Calculations on a Sb vacancy (VSb) in Ag1 Ni1 S3 Sb1 [No. 19] with r2SCAN with HSE06 band edges yield an unpaired-spin count for q = +1 of 0.00, an unpaired-spin count for q = -1 of 0.00, an unpaired-spin count for q = -2 of 1 and an unpaired-spin count for q = -3 of 0.00.
Calculations on a neutral Fe vacancy (VFe) in Co2 Fe1 Ga1 [No. 225] (Fe-rich conditions) with r²SCAN (remark: ends as Co on Fe's site beside a vacancy of Co) yield a formation energy of 1.8 eV.
With r2SCAN with HSE06 band edges, we obtain for C on the Si site (CSi) in 2H-SiC [No. 186] (optimal growth conditions for forming the defect) a formation energy at the VBM for charge state 0 of 3.27 eV, a formation energy at the VBM for charge state -1 of 7.00 eV and a formation energy at the VBM for charge state -2 of 10.47 eV.
Calculations on the (010) face of NaAu(CN3S2)2·3H2O [No. 2] (terminated by H over H and O) with r2SCAN+rVV10 yield an outward relaxation of surface H atoms relative to the slab center of -0.52 Å.
With HSE06, we obtain for the (0001) surface of Ba3Bi2Te2S4 [R-3m] (ending in Te over Bi, from the bulk band edges) an electron affinity of 4.5 eV.
With r²SCAN, we obtain for an isolated P impurity in Ge3 Y5 [No. 193] (remark: it replaces Ge) a dissolution energy at saturation of 0.42 eV and a volume change of the host lattice of -6.5 Å³ per solute atom.
Calculations on Mg on the Al site (MgAl) in 2H delafossite AgAlO2 (equilibrated with the crystal's decomposition phases) with r2SCAN with HSE06 band edges (remark: further charges may be stable) yield a formation energy at the VBM for charge state -1 of 2.08 eV.
With r²SCAN, we obtain for the (111) face of Bi2 O4 Pd1 [No. 130] (terminated by a half layer of Bi over O, O, BiPdO, O, a half layer of Bi and O, from the bulk band edges) an electron affinity of 3.4 eV.
Calculations on a Te vacancy (VTe) in wurtzite MgTe [No. 186] with HSE06 yield a trap level Et − Ev (+2/0) of 1.79 eV, a trap depth Ec − Et (+2/0) of 1.58 eV, a trap level Et − Ev (0/-1) of 2.93 eV, a trap depth Ec − Et (0/-1) of 0.44 eV, a trap level Et − Ev (-1/-2) of 3.31 eV and a trap depth Ec − Et (-1/-2) of 0.06 eV.
Calculations on Al on the Nb site (AlNb) in double perovskite Sr2AlNbO6 with r2SCAN with HSE06 band edges yield a trap level Et − Ev (-1/-2) of 1.23 eV and a trap depth Ec − Et (-1/-2) of 3.28 eV.
With r2SCAN with HSE06 band edges, we obtain for Li on the Ca site (LiCa) in Ca1 Cu1 P1 [No. 194] a trap level Et − Ev (0/-1) of 0.01 eV and a trap depth Ec − Et (0/-1) of 0.40 eV.
Calculations on Bi2 Br8 Cs1 Cu1 [No. 2] with HSE06 yield a computed electronic band gap of a single layer of 2.99 eV.
With r2SCAN+rVV10, we obtain for the (001) face of Mg2 P2 Se6 [No. 12] (terminated by 3 Se over P, from the bulk band edges) an IP of 6.2 eV.
Calculations on a neutral O vacancy (on the site with bonds of Hf 2.04, Hf 2.14, Zr 2.17 Å) in HfZrO4 (ordered ferroelectric, charge 0) with HSE06 (remark: this method missed its lab check) yield a defect formation energy (reference: ½ O2, isolated molecule) of 6.46 eV.
With HSE06, we obtain for Cd on the Te site (CdTe) in Cd2 Mg1 Te3 [No. 9] (at (0.38, 0.42, 0.13), Wyckoff 4a) (remark: further charges may be stable) a trap level Et − Ev (+2/0) of 1.20 eV and a trap depth Ec − Et (+2/0) of 0.95 eV.
With r2SCAN with HSE06 band edges, we obtain for In on the Ga site (InGa) in Ba2 Ga1 In1 O5 [No. 74] a trap level Et − Ev (+1/0) of 0.04 eV and a trap depth Ec − Et (+1/0) of 2.87 eV.
Calculations on F on the O site (FO) in Ca2 Hf1 O4 [No. 55] (Wyck. 4h, x/a = 0.14, y/b = 0.81, z/c = 0.5, allowed chemical potentials that minimize the defect's E_f) with r2SCAN with HSE06 band edges (remark: further charges may be stable) yield an energy of defect formation with the Fermi level at the gap centre of -1.06 eV.
With r2SCAN+rVV10 with HSE06 band edges, we obtain for Ge vacancy in Cu2CdGeTeSe3 [Cm] (in the growth that favours it most) an energy of defect formation with the Fermi level at the gap centre of 2.46 eV.
Calculations on Sn on the Bi site (SnBi) in Bi1 O9 Sb3 [No. 11] with r2SCAN with HSE06 band edges yield a PL band width W(300 K) for hole capture by the -1 state of 0.55 eV.
With r²SCAN, we obtain for the (10-10) face of Fe1 Nb3 S6 [No. 182] (terminated by FeNb2S4 over Nb2S4) an outward relaxation of surface Nb atoms relative to the slab center of -0.28 Å and an outward relaxation of surface Fe atoms relative to the slab center of -0.48 Å.
With r2SCAN+U, we obtain for the (10-12) face of Cr1 O6 Se1 Y1 [No. 163] (terminated by O over 2 O, O, CrSe and 2 O) an ESS − EV (filled surface states) of 1.18 eV, a surface LUMO depth below the bulk conduction band minimum of 0.41 eV and a tensile surface stress τ averaged over in-plane directions of 1.3 N/m.
With HSE06, we obtain for Zr on the Y site (ZrY) in As1 O1 Y1 Zn1 [No. 129] (remark: further charges may be stable) a trap level Et − Ev (+1/0) of 1.35 eV and a trap depth Ec − Et (+1/0) of 0.45 eV.
Calculations on the (001) face of Cd3 O5 Si1 [No. 129] (terminated by a half layer of Cd over O, from the bulk band edges) with HSE06 yield an electron affinity of 3.0 eV.
Calculations on Hf on the La site (HfLa) in La4 O12 Zr3 [No. 1] (at (0.56, 0.09, 0.26), Wyckoff 1a) with r2SCAN with HSE06 band edges yield an unpaired-spin count for q = +1 of 0.00, an unpaired-spin count for q = 0 of 1 and an unpaired-spin count for q = -1 of 0.00.
Calculations on In vacancy in luzonite-type InGa3P4 [P-43m] with r2SCAN with HSE06 band edges (remark: further charges may be stable) yield a trap level Et − Ev (-2/-3) of 1.15 eV and a trap depth Ec − Et (-2/-3) of 0.90 eV.
Calculations on the (010) face of B1 Ir1 Li1 [No. 70] (terminated by a half layer of Li over B) with r²SCAN yield a tensile surface stress τ averaged over in-plane directions of 2.1 N/m.
With DD-RSH-CAM, we obtain for Cu on the Sn site (CuSn) in kesterite Cu2BeSnSe4 (remark: further charges may be stable) a trap level Et − Ev (0/-1) of 0.60 eV, a trap depth Ec − Et (0/-1) of 0.93 eV, a trap level Et − Ev (-1/-2) of 0.72 eV and a trap depth Ec − Et (-1/-2) of 0.81 eV.
Calculations on the (10-12) face of As1 P2 Sc3 [No. 164] (terminated by As1 P2 Sc3 over As1 P2 Sc3) with r²SCAN yield a vacuum work function of 4.4 eV.
With RPA+ on r2SCAN's orbitals, we obtain for interstitial Al (Al_i) diffusion in O2 Ti1 (anatase, +3 charge state) (remark: this method missed its lab check) a 3D migration barrier of 1.07 eV.
Calculations on the (101) surface of AgCu2PSe4 [I-42m] (ending in half a plane of Ag over Se) with r²SCAN yield an E_surf of 0.3 J m⁻².
With r2SCAN with HSE06 band edges, we obtain for S on N's site in cubic Hf3N4 [I-43d] a trap level Et − Ev (+1/0) of 1.94 eV and a trap depth Ec − Et (+1/0) of 0.00 eV.
Calculations on the (100) face of Ag3 Se4 Ti1 [No. 215] (terminated by 2 Se over Ag2Ti) with r2SCAN+rVV10 yield a vacuum work function of 6.2 eV.